DFT results

At the PBEsol level, La2AuNi2 [Immm, no. 71] shows a longitudinal speed of sound in a polycrystal of 3.330 km/s, a transverse speed of sound in a polycrystal of 1.247 km/s and an elastic Debye temperature of 155.1 K.
At the PET-OMat-S (machine-learned potential) level, VIrPb [F-43m, no. 216] shows a longitudinal speed of sound in a polycrystal of 3.658 km/s, a transverse speed of sound in a polycrystal of 0.798 km/s and an elastic Debye temperature of 100.4 K.
According to PBEsol, SrCa2TeSe2 [Cm, no. 8] (remark: doubtful: it relaxed to a cell whose proportions differ from the given one's by over 8%) has a longitudinal speed of sound in a polycrystal of 4.371 km/s, a transverse speed of sound in a polycrystal of 2.569 km/s and an elastic Debye temperature of 276.9 K.
According to PBEsol, Sr4H3F5 [P-43m, no. 215] has a longitudinal speed of sound in a polycrystal of 5.122 km/s, a transverse speed of sound in a polycrystal of 2.874 km/s and an elastic Debye temperature of 377.8 K.
According to LDA, Sn2SiGeSe6 [R3] has a longitudinal speed of sound in a polycrystal of 3.679 km/s, a transverse speed of sound in a polycrystal of 1.748 km/s and an elastic Debye temperature of 204.1 K.
At the MACE-MPA-0 (machine-learned potential) level, La3CaAu [Pm-3m, no. 221] shows a longitudinal speed of sound in a polycrystal of 3.020 km/s, a transverse speed of sound in a polycrystal of 1.385 km/s and an elastic Debye temperature of 134.2 K.
According to PET-OMAD-S (machine-learned potential), SrCa3Cu [Pm-3m] has a longitudinal speed of sound in a polycrystal of 3.964 km/s, a transverse speed of sound in a polycrystal of 2.214 km/s and an elastic Debye temperature of 220.5 K.
According to PBEsol, K3Sc3SeS2Te3 [Cm, no. 8] has a longitudinal speed of sound in a polycrystal of 4.302 km/s, a transverse speed of sound in a polycrystal of 2.507 km/s and an elastic Debye temperature of 275.9 K.
At the PET-OMAD-S (machine-learned potential) level, PdCu4Bi [F-43m, no. 216] shows a longitudinal speed of sound in a polycrystal of 3.948 km/s, a transverse speed of sound in a polycrystal of 1.745 km/s and an elastic Debye temperature of 242.3 K.
According to PBEsol, WTaGe2Si2 [Cm, no. 8] has a longitudinal speed of sound in a polycrystal of 6.106 km/s, a transverse speed of sound in a polycrystal of 3.803 km/s and an elastic Debye temperature of 510.4 K.
At the PBEsol level, Hf2CrN3 [Immm, no. 71] shows a longitudinal speed of sound in a polycrystal of 6.258 km/s, a transverse speed of sound in a polycrystal of 3.547 km/s and an elastic Debye temperature of 534.7 K.
At the PBEsol level, MnInCd [Pmmm, no. 47] shows a longitudinal speed of sound in a polycrystal of 3.828 km/s, a transverse speed of sound in a polycrystal of 2.214 km/s and an elastic Debye temperature of 266.1 K.
At the PBEsol level, LiNbOsSi [F-43m, no. 216] shows a longitudinal speed of sound in a polycrystal of 5.914 km/s, a transverse speed of sound in a polycrystal of 3.198 km/s and an elastic Debye temperature of 445.1 K.
At the MACE-MPA-0 (machine-learned potential) level, HfRhCuAl [F-43m] shows a longitudinal speed of sound in a polycrystal of 4.436 km/s, a transverse speed of sound in a polycrystal of 1.803 km/s and an elastic Debye temperature of 244.3 K.
According to PBEsol, CaCuAg [Imma] has a longitudinal speed of sound in a polycrystal of 3.956 km/s, a transverse speed of sound in a polycrystal of 1.831 km/s and an elastic Debye temperature of 230.2 K.
According to PBEsol, Fe3NiB2 [Fmm2, no. 42] has a longitudinal speed of sound in a polycrystal of 7.399 km/s, a transverse speed of sound in a polycrystal of 4.053 km/s and an elastic Debye temperature of 655.4 K.